DFT results

Q: What does r²SCAN+D3(BJ)-ATM+SOC give for Ta4TiWMo10 (space group Cmmm) (remark: doubtful: it includes the strain energy of another functional's geometry)?
A: The alloy formation enthalpy from the I4/mmm parent compounds Ta2TiMo5 and Ta2WMo5 is -5.952 meV atom⁻¹.